r²SCAN gives Ba5Ga3Al2Sn (space group P-6m2) an elastic stiffness constant C11 of 59.8 GPa, an elastic stiffness constant C12 of 13.8 GPa, an elastic stiffness constant C13 of 15.1 GPa, an elastic stiffness constant C33 of 63.4 GPa and an elastic stiffness constant C44 of 16.8 GPa.